Calculated properties

clean Ru(0001) versus OH/NH-terminated β-Si3N4(0001) (6.0 and 6.0 nm⁻², respectively), initial uptake of tricarbonyl(trimethylenemethane)ruthenium after the inhibitor acetic acid (100 Pa; a full layer wherever it stays), precursor at 10 Pa | transition-state theory on r²SCAN+rVV10 (no better than guessing on published processes) (remark: this method missed its lab check on sticking probabilities; first steps on ideal surfaces, not a film's selectivity; the slab has a lower form; this approach missed its lab check on selectivity; uptake on Ru(0001) is rough; uptake on hydroxylated Si3N4 may be too low) | log10 of the uptake rate ratio, Ru(0001) versus hydroxyl-terminated Si3N4, 150 °C: -14.4 | log10 of the uptake rate ratio, Ru(0001) versus hydroxyl-terminated Si3N4, 250 °C: -10.8